{"formula": "hexagonal MoP", "xc": "hybrid DFT (HSE06)", "density of states within about 0.4 eV of the Fermi energy [states/eV per atom]": 0.302}
{"formula": "Pd3Au3Cu2", "sg": "Immm", "case": "(100) facet, 9.8 Å thin film", "xc": "vdW-DF3-opt2", "work function [eV]": 5.41}
{"formula": "TaFePt2", "sg": "I4/mmm", "case": "(100) facet, 3.8 Å thin film", "xc": "EAM (force field)", "surface formation energy [J m-2]": 2.48}
{"formula": "Nb4Rh4AsP3", "sg": "Pm", "xc": "optB86b-vdW", "remark": "doubtful: it includes the strain energy of another functional's geometry", "NbRhP–NbRhAs mixing energy (Pnma endmembers as reference) [meV per atom]": 2.054}
{"formula": "TiGeO4", "sg": "C2/m", "case": "(110) facet, 3.5 Å thin film", "xc": "hybrid DFT (HSE06)", "calculated energy gap [eV]": 4.77}
{"formula": "C", "sg": "Fd-3m", "case": "Co substituting for C, 1 in 54", "xc": "DFT (r2SCAN)", "cell length a [Å]": 3.591, "average nearest-neighbor distance at the 4-coordinate dopant site [Å]": 1.739, "lattice volume change on a per-atom basis [%]": 2.608}
{"formula": "In2GaNSb2", "sg": "P3m1", "case": "(11-20) surface, 10.3 Å film", "xc": "hybrid DFT (HSE06)", "remark": "doubtful: this k-mesh is coarse for a metal", "electron affinity [eV]": 4.47}
{"formula": "Ti4NiAl7", "sg": "Immm", "case": "(001) facet, 6.0 Å thin film", "xc": "MACE-MPA-0 (machine-learned potential)", "surface formation energy [J m-2]": 1.76}